Calculated properties

Compound & Case & Method & Thermoelectric power at 900 K and a carrier density of 1e+18 cm⁻³ [μV K⁻¹] & Thermoelectric power at 900 K and a carrier density of 1e+19 cm⁻³ [μV K⁻¹] & Thermoelectric power at 900 K and a carrier density of 1e+20 cm⁻³ [μV K⁻¹] & Thermoelectric power at 900 K and a carrier density of 1e+21 cm⁻³ [μV K⁻¹] \\
\hline
alpha-sodium antimony disulfide & hole transport & r²SCAN + SOC & 545 & 358 & 182 & 92 \\